crystal  space group  system  theory  result  measured
HgTe  P3$_{2}$21  +3.6% shear strain between [11-20] and [0001]  r²SCAN  computed band gap 0.9 eV  unstrained HgTe (phase not stated): band gap = 0.0 eV (zero-gap material)
ScZr2Al  P4/mmm  -  optPBE-vdW  formation energy -0.3 eV per atom  -
AlGa$_{3}$P$_{2}$Sb$_{2}$  P3m1  -  r²SCAN  lowest optical phonon at the zone centre (negative if imaginary) 43.53 cm⁻¹  -
Au$_{2}$NbV  P4/mmm  -0.75% biaxial strain in the (110) plane  PBEsol+DMFT  largest lasting moment of a d shell in the paramagnet 0.898 μB; largest instantaneous moment of a d shell 2.121 μB; mass enhancement of the quasiparticles 1.586  -